Computed values

DFT-r2SCAN predicts that Hf3Ni2Ir (space group #65) has a Re εr at 633 nm wavelength of 0.18 and an Im(ε) at 633 nm of 14.
DFT-r2SCAN predicts that Y2Mo2Si2C (space group #12) has a Re εr at 633 nm wavelength of 6.3 and an Im(ε) at 633 nm of 21.
DFT-r2SCAN predicts that ordered Ba0.5Sr0.5Au2 (space group #191) has a Re εr at 633 nm wavelength of -0.84 and an Im(ε) at 633 nm of 15.
DFT-r2SCAN predicts that HfZrNiCu (space group #38) has a Re εr at 633 nm wavelength of -3.4 and an Im(ε) at 633 nm of 18.
DFT-r2SCAN predicts that Ba5Pb3 (space group I4/mcm) has a Re εr at 633 nm wavelength of 4.3 and an Im(ε) at 633 nm of 18.
r²SCAN+rVV10 predicts that BaPtAl (space group #129) has a Re εr at 633 nm wavelength of -8.0 and an Im(ε) at 633 nm of 17.
DFT-r2SCAN gives Y4IrAg3 (space group P4/mmm) a Re εr at 633 nm wavelength of -3.6 and an Im(ε) at 633 nm of 7.9.
DFT-r2SCAN predicts that SrPd2InGa2 (space group #164) has a Re εr at 633 nm wavelength of -5.1 and an Im(ε) at 633 nm of 12.
DFT-r2SCAN predicts that Sr2AgGa5 (space group #63) has a Re εr at 633 nm wavelength of -1.7 and an Im(ε) at 633 nm of 22.
DFT-r2SCAN predicts that Ba6AgAu5 (space group Immm) has a Re εr at 633 nm wavelength of -0.79 and an Im(ε) at 633 nm of 6.0.
DFT-r2SCAN predicts that HoRu4B4 (space group #142) has a Re εr at 633 nm wavelength of 6.3 and an Im(ε) at 633 nm of 29.
DFT-r2SCAN gives Y4CuSn8 (space group Pmm2) a Re εr at 633 nm wavelength of -1.4 and an Im(ε) at 633 nm of 20.
DFT-r2SCAN predicts that Hf2ZrPd9 (space group #123) has a Re εr at 633 nm wavelength of 33 and an Im(ε) at 633 nm of 30.
DFT-r2SCAN predicts that Ca5PdAu4 (space group #123) has a Re εr at 633 nm wavelength of -6.0 and an Im(ε) at 633 nm of 7.1.
r²SCAN+rVV10 predicts that Y4SiTeSe2 (space group #10) has a Re εr at 633 nm wavelength of 4.1 and an Im(ε) at 633 nm of 7.5.
DFT-r2SCAN predicts that ScHfNiIr (space group #216) has a Re εr at 633 nm wavelength of -0.58 and an Im(ε) at 633 nm of 10.